{"compound": "low-density amorphous InGaZnO₄ (5.53 g/cm³)", "system": "In atom (neighbours O at 2.06, 2.09, 2.28, 2.37 and 2.39 Å; H at 1.91 Å; nearest metal Zn at 3.15 Å; 1.91 Å from the defect) at an O vacancy holding one H (charge +1; as H on metal; the missing O was bonded to 2 In and 1 Zn; nearest metals In at 2.1 Å, In at 2.1 Å, Zn at 2.7 Å, Zn at 3.6 Å and Zn at 3.6 Å)", "method": "LAK on r2SCAN geometries", "remark": "such values missed their lab check, which had only other elements; a learned potential made the glass; the sign means little, as η is near 1", "quadrupole coupling C_Q of ¹¹⁵In [MHz]": -237, "field-gradient asymmetry η": 0.98}